Computed values

- monoclinic ZrO2, N_O-F_O pair, charge -1, spin 1/2, on the O site with 4 Zr at a mean 2.21 Å and the O site with 3 Zr at a mean 2.09 Å, about C1 symmetry, nucleus: Zr with 6 O at 2.10 to 2.30 Å and 1 F at 2.18 Å, with the most spin: DD-PBE0 on HSE06 geometries (remark: not checked against measurements) ⁹¹Zr quadrupole coupling constant CQ -19.4 MHz